diamond-cubic Ge (Fd-3m), As on Ge's site next to a vacancy of Ge, at the measured lattice, charge 0, spin 1/2, about Cs symmetry, nucleus: Ge with 4 Ge at 2.44 to 2.49 Å, 5.85 Å from the atom with the most spin, mean of 2 alike by hybrid DFT (HSE06) (remark: probably depends on the cell's size; sensitive to the k-mesh; rough, as it's sensitive to the k-mesh; the isotropic part lacks core polarization) → principal HFCC A(⁷³Ge), smallest in magnitude -7.17 MHz, ⁷³Ge principal hyperfine coupling constant of intermediate magnitude -7.43 MHz, ⁷³Ge A-tensor eigenvalue of largest magnitude -14.0 MHz
alpha-quartz GeO$_{2}$, F$_{O}$-Al$_{Ge}$, charge -1, spin 1/2, about C1 symmetry, nucleus: Ge with 3 O at 1.79 Å, with the most spin by hybrid DFT (HSE06) (remark: this charge is never the stable one; the isotropic part lacks core polarization) → principal HFCC A(⁷³Ge), smallest in magnitude -844 MHz, ⁷³Ge principal hyperfine coupling constant of intermediate magnitude -845 MHz, ⁷³Ge A-tensor eigenvalue of largest magnitude -896 MHz